Compound; Method; Remark; Result
crystalline AlV/amorphous Al2O3 interface, with 4.5 O/nm² at the interface; r2SCAN meta-GGA; "a learned potential made the glass; this method failed its lab check"; effective work function of the metal on the dielectric 3.605 eV
film of LaSe on β-Ga2O3(001); r2SCAN with HSE06 band edges; this method failed its lab check; "E_c − E_F at the interface 0.13 eV; E_F − E_v at the interface 4.05 eV"
film of CoSi2 on InGaAs2(110); r2SCAN with HSE06 band edges; "this method failed a lab check: a barrier's change between two contacts on one III–V crystal; this method failed a lab check: a barrier's change between two nitrides or other such compounds on Si or Ge"; "E_c − E_F at the interface -0.08 eV; E_F − E_v at the interface 0.60 eV"
film of TiNi2Ga on AlGaN2(000-1); r2SCAN with HSE06 band edges; this method failed its lab check; "E_c − E_F at the interface 1.39 eV; E_F − E_v at the interface 2.79 eV"
film of PtSb on GaAs(001); r2SCAN with HSE06 band edges; this method failed its lab check; "E_c − E_F at the interface 0.67 eV; E_F − E_v at the interface 0.56 eV"
Ir(111) on top of shcherbinaite-type V2O5(001); r2SCAN+rVV10 with HSE06 band edges; -; E_c − E_F at the interface 0.51 eV
Pd(100) (Fm-3m) covered by TiW(100) (Fd-3m) [bcc (100)]; r2SCAN+rVV10; -; "work per unit area to separate the interface into two free surfaces 5.09 J m-2; minimum atom–atom distance between film and substrate 2.32 Å; ΔΦ (TiW relative to Pd) -1.13 eV"
GaN(10-10) (P6_3mc) covered by YSb(100) (Fm-3m); r2SCAN+rVV10; -; "minimum atom–atom distance between film and substrate 2.14 Å; dipole-induced potential shift at the interface -0.67 eV"
bilayer with phosphorene on top of MoSeTe; r2SCAN+rVV10 with HSE06 band edges; -; barrier height for electrons going from MoSeTe to phosphorene -0.365 eV
I4/mmm Bi2O2Te(101) on F-43m AlP(110); r2SCAN+rVV10; -; "work per unit area to separate the interface into two free surfaces 0.76 J m-2; minimum atom–atom distance between film and substrate 1.78 Å; dipole-induced potential shift at the interface -1.40 eV"
Ta3Sc/amorphous SiO2 interface; r2SCAN with HSE06 band edges; "a learned potential made the glass; doubtful"; E_F − E_v at the interface 5.61 eV
Co3In on amorphous Al2O3; r2SCAN meta-GGA; "a learned potential made the glass; this method failed a lab check: effective work function on HfO₂"; effective work function of the metal on the dielectric 4.150 eV
Fm-3m Cs2PtCl6(110) on P-3m1 SrMg2As2(10-11); r2SCAN+rVV10; -; "work per unit area to separate the interface into two free surfaces 0.42 J m-2; minimum atom–atom distance between film and substrate 2.33 Å; dipole-induced potential shift at the interface 1.10 eV"
W(110) on top of tugarinovite-type MoO2(010); r2SCAN+rVV10; -; equilibrium interfacial distance d_0 1.39 Å
P63mc ZnO(0001)A on P21/c Ag2SiS3(10-1); r2SCAN+rVV10; -; "work per unit area to separate the interface into two free surfaces 0.73 J m-2; minimum atom–atom distance between film and substrate 1.63 Å; dipole-induced potential shift at the interface -0.57 eV"
NbO(110) (Pm-3m) covered by TiTe2(0001) (P-3m1); r2SCAN+rVV10; -; "work per unit area to separate the interface into two free surfaces 0.96 J m-2; minimum atom–atom distance between film and substrate 2.81 Å; ΔΦ (TiTe2 relative to NbO) 2.50 eV"